First-principles data

Crystal	Case	Theory	W-W bond length (min) [angstrom]	Maximum bond distance r<sub>max</sub>(W–W) [angstrom]	W–C bond length to the adsorbate [angstrom]
bare W(110)	surface W atom (bonded to 10 W, and to C of the adsorbate; level with the adsorbate-free surface's top heavy atom; one of 3 alike) beside intact adsorbed CO, coverage 0.88 per nm²	r2SCAN+rVV10	2.67	3.18	2.70